When an Ag(V) center in A15 V3Au (1 in 24) is calculated with DFT (r2SCAN), the substitution energy E_sub is 1.0 eV.
When a Cd(In) center in InAsS4 (I-4) (1 in 5) is calculated with hybrid DFT (HSE06) (remark: doubtful: it includes the strain energy of another functional's geometry), the substitution energy E_sub is 2.0 eV.
When a Bi(Se) center (site 2 of 2) in ordered CuAlSe1.5Te0.5 (C2) (1 in 12) is calculated with r2SCAN+SOC (remark: doubtful: it includes the strain energy of another functional's geometry), the substitution energy E_sub is 2.6 eV.
When a Bi(Sb) center in Ga4SnSb2Se (I-42m) (1 in 10) is calculated with PET-OMat-S+D3(BJ) (machine-learned potential), the substitution energy E_sub is 0.4 eV.
When a F(O) center (next to 3 Ge) in ordered Ge0.5Si0.5O2 (Pmmm) (1 in 32) is calculated with mBEEF (remark: doubtful: it includes the strain energy of another functional's geometry), the substitution energy E_sub is 2.8 eV.
When a Ti(In) center in InAs (1 in 16) is calculated with r2SCAN+D3(BJ) (remark: doubtful: the run may have ended in a false, metastable or unconverged electronic or spin state), the substitution energy E_sub is 0.3 eV.
We ran DFT-PBEsol on a Si(Al) center in CuAl2O4 (I41/amd) (1 in 8) and found that its substitution energy E_sub is -0.3 eV.
When a Zr(Ga) center in GaN (1 in 18) is calculated with GAM, the substitution energy E_sub is 0.5 eV.